Computed values

* monoclinic Rb$_5$Li$_6$B$_{11}$O$_{22}$ (C2): hybrid DFT (HSE06) calculated band gap 5.99 eV
* orthorhombic SrTa$_2$O$_6$ (Pnma), with r2SCAN cell and atomic positions: an optimally tuned hybrid with spin-orbit coupling calculated band gap 5.45 eV; vs expt.: band gap = 4.4 eV (orthorhombic)
* double perovskite Ba$_2$EuSbO$_6$: HSE06+D3 calculated band gap 3.72 eV
* CaCl2-type CaBr$_2$ (Pnnm): PBE0 calculated band gap 6.57 eV